Simulation summary

Calculations on ThNF [R-3m, #166] with r2SCAN meta-GGA yield a square root of the c-axis mean-square displacement (MSD) of Th at 298 K of 0.059 angstrom, a square root of the mean-square displacement (MSD) of Th along an axis normal to c at 298 K of 0.058 angstrom, a square root of the c-axis mean-square displacement (MSD) of N at 298 K of 0.075 angstrom, a square root of the mean-square displacement (MSD) of N along an axis normal to c at 298 K of 0.073 angstrom, a square root of the c-axis mean-square displacement (MSD) of F at 298 K of 0.090 angstrom and a square root of the mean-square displacement (MSD) of F along an axis normal to c at 298 K of 0.094 angstrom.
With HSE06 with spin–orbit coupling, we obtain for p-type conduction in Ca4LaO(BO3)3 [Cm, #8] a Seebeck coefficient at 900 K and a carrier concentration of 1e+18 cm⁻³ of 742 μV K⁻¹, a Seebeck coefficient at 900 K and a carrier concentration of 1e+19 cm⁻³ of 544 μV K⁻¹, a Seebeck coefficient at 900 K and a carrier concentration of 1e+20 cm⁻³ of 347 μV K⁻¹ and a Seebeck coefficient at 900 K and a carrier concentration of 1e+21 cm⁻³ of 157 μV K⁻¹.
With r2SCAN meta-GGA, we obtain for Sr2GeS8O28 [P21/c, #14] a wavenumber of the most intense infrared band of 1358 cm⁻¹, an integrated intensity of the strongest infrared absorption band of 1724 km/mol, an infrared intensity sum of 21401 km/mol and a wavenumber of the highest-lying longitudinal polar phonon of 1439 cm⁻¹.
Calculations on Rb2In3 [I4/mmm] with r2SCAN meta-GGA yield an arithmetic mean of the phonon frequencies of 74 cm⁻¹, a θD (from mean phonon frequency) of 142 K, a largest frequency gap in the phonon band structure of 0 cm⁻¹, a vibrational energy at 0 K of 13.8 meV/atom and a specific heat capacity at constant volume cV (T = 298 K) of 0.239 J g⁻¹ K⁻¹.
With r2SCAN meta-GGA, we obtain for baddeleyite (ZrO2) (at T = 300 K) a lattice thermal conductivity κL of an individual 100 nm crystallite along the a axis of 7.1 W/(m·K), a lattice thermal conductivity κL of an individual 100 nm crystallite along the b axis of 8.5 W/(m·K) and a c-axis κph within one 100 nm crystallite of 6.8 W/(m·K).
Calculations on Cs3Tb2Br9 [R-3c, #167] (at T = 300 K) with r2SCAN+rVV10 yield a frequency at 50% cumulative lattice thermal conductivity for 100 nm grains of 24 cm⁻¹ and a frequency at 90% cumulative lattice thermal conductivity for 100 nm grains of 149 cm⁻¹.
With r2SCAN meta-GGA, we obtain for Ca2La2MgTi3O12 [P1, #1] a most intense Raman peak of 74 cm⁻¹, a percent of the area under the Raman spectrum due to the strongest band of 19, a Raman scattering efficiency S of the strongest mode of 550 ×10⁻⁹ per cm per sr, a total Raman scattering efficiency of 2900 ×10⁻⁹ per cm per sr and a ⟨ε∞⟩ of 5.08.
Calculations on CaHfO3 [R-3c, #167] with HSE06 hybrid DFT yield an ε∞ of 3.84, a n of 1.96, a n_max − n_min of 0.035, a sub-gap reflectivity R of 0.105 and an electronic polarizability volume of 7.51 Å³ per formula unit.